Ag₂LaO₄ [C2/c, No. 15]
functional: r2SCAN meta-GGA
calculated band gap: 0.52 eV